{"formula": "Zr6FeGa2", "sg": "P-62m", "case": "neutral Ga vacancy (VGa), 27-atom cell", "xc": "r2SCAN meta-GGA", "N(E) within ~0.4 eV of EF [states/eV per atom]": 1.076}
{"formula": "SrV3O8 (110) surface", "sg": "C2/m", "case": "9.3 Å film", "xc": "r2SCAN meta-GGA", "average nearest-neighbor distance ⟨dNN⟩ [Å]": 1.750, "vertical distance between the film's topmost and bottommost nuclei [Å]": 7.377, "closest atom–atom distance [Å]": 1.597}